First-principles data

rhombohedral CuZnTeI (space group #160) by r²SCAN+rVV10 => ρ 5.76 g/cm^3, decomposition energy (negative if stable) 66 meV atom⁻¹, crystal binding energy relative to isolated atoms 2.79 eV per atom
LiAgZn4Al2O8 (space group P21/c) by HSE06 => computed Eg^SOC 2.78 eV
h-TiAl2(5 1 1) surface by r2SCAN => surface formation energy 1.85 J m⁻²
rhombohedral CsLa4As2Te3 (space group #166) by r2SCAN => bulk modulus B0 44 GPa
Nb4Pt4In3Ga (space group I-42m), (101) surface by r²SCAN+rVV10 => work function Φ 4.30 eV
orthorhombic Ni3P (space group #62) by r²SCAN+rVV10 => ρ 8.00 g/cm^3, decomposition energy (negative if stable) 23 meV atom⁻¹, crystal binding energy relative to isolated atoms 4.99 eV per atom, N(EF) 0.56 per eV per atom; vs experimental value: Ni3P (I-4): density = 7.66 g/cm³ (X-ray)
triclinic Ca2PbZrO6 (space group #2) by HSE06 => computed Eg^dir 3.65 eV, computed Eg^SOC 3.52 eV
tetragonal Ba4CaGe2Bi (space group #140), neutral vacancy on the Ca sublattice (VCa), at the Ca-rich extreme by r2SCAN => E_f 0.23 eV
monoclinic CaSi4O9 (space group #14) by HSE06 => computed VBM–CBM gap 6.49 eV
monoclinic GaB26As27 (space group #5) by r2SCAN => magnetic moment per atom 0.00 Bohr magnetons per atom
rhombohedral Cu2Ti8Se16I (space group #160) by r²SCAN+rVV10 => magnetic moment per atom 0.00 Bohr magnetons per atom
tetragonal MgSiB2(1 1 3) surface (space group #131) by r2SCAN => work function Φ 3.81 eV
rhombohedral AcB3O6 (space group #167) by r²SCAN+rVV10 => bulk modulus B0 83 GPa
orthorhombic HfTe6 (space group #63) by r²SCAN+D4 => exfoliation energy normalised by in-plane area 11.3 meV/Å^2
TlW2O6F (space group C2) by r²SCAN+rVV10 => formation energy per atom -2.26 eV per atom
cubic NbTcTe (space group #216) by r2SCAN => formation energy per atom -0.25 eV per atom